Simulation summary

According to DFT-r2SCAN, CaAu2Al in Pnma has a ρλ figure of merit along the worst transport axis of 33.7 ×10⁻¹⁶ Ω m².

At the DFT-r2SCAN level, orthorhombic AlIrLa in #62 shows a ρλ figure of merit along the worst transport axis of 25.4 ×10⁻¹⁶ Ω m².

According to DFT-r2SCAN, orthorhombic Ir₂Dy₇Te₂ in #44 has a ρλ figure of merit along the worst transport axis of 98.5 ×10⁻¹⁶ Ω m².

At the DFT-r2SCAN level, tetragonal Pd₈BaP₄ in #87 shows a ρλ figure of merit along the worst transport axis of 21.9 ×10⁻¹⁶ Ω m².